First-principles data

[rev-vdW-DF2] (100)-oriented orthorhombic tungsten molybdenum nitride WMoN2 surface in #44, 8.6 Å thick: electronic DOS in a window of about ±0.2 eV centered on the Fermi energy = 0.587 states/eV per atom
[DFT-r2SCAN] rhombohedral titanium cobalt antimonide in #160, Co_Sb[0] defect, -2% biaxial strain in the (111) plane of the ordered structure, 24-atom supercell, referenced to the pure elements (remark: doubtful: it includes the strain energy of another functional's geometry): formation energy = 3.8 eV
[DFT-PBEsol] (0001)-oriented hexagonal intermetallic MoRu3 surface in #194, 6.4 Å thick: electronic DOS in a window of about ±0.2 eV centered on the Fermi energy = 1.142 states/eV per atom
[HSE06@PBE] chalcopyrite silver thioaluminate, Te_S defect, site fraction 1/16: theoretical widest gap in the density of states around E_F = 2.672 eV, theoretical E_gap (HOMO-LUMO) = 2.672 eV; vs measured: undoped AgAlS2 (chalcopyrite, I-42d): band gap 3.13 eV
[DFT-PBE] niobium(IV) telluride, sheet: work function Φ = 5.0 eV
[SevenNet-0 (machine-learned potential)] CoCuSi2 in Pmn21, (100) surface, 3.4 Å film: surface energy = 1.2 J m-2
[SevenNet-l3i5 (machine-learned potential)] (010)-oriented orthorhombic lead hafnium sulfide PbHfS3 surface in #62, 5.7 Å thick: surface energy = 0.5 J m-2
[BLYP] tetragonal intermetallic PtCuAl4 in #97, Cu_Al[0] defect, 24-site supercell, all Δμ = 0 relative to the elemental phases (remark: doubtful: it includes the strain energy of another functional's geometry): formation energy = 0.5 eV